Simulation summary

formula, space group, system, measured, functional, remark, result
Ag2CdGeS4, I-4, "+2.25% biaxial strain in the (001) plane, other dimensions held", "unstrained Ag2CdGeS4 (orthorhombic, Pna2_1, Pna21): band gap 2.32 eV", GGA-PBEsol, -, computed bandgap 0.6 eV
ordered Y₂Se₁.₅S₁.₅, Pmc2₁, -, -, GGA-PBEsol, -, lowest optical phonon frequency at Γ (imaginary shown as negative) 49.09 1/cm
InGaSSe, R3m, -, -, r²SCAN, doubtful: the cell's symmetry or starting geometry may have kept it from a lower structure, lowest optical phonon frequency at Γ (imaginary shown as negative) -39.98 1/cm
magnesium cadmium oxide Mg₅CdO₆, P3̄m1, constrained to the Mg₅ZnO₆ lattice, -, rSCAN, -, computed E_g^dir 3.504 eV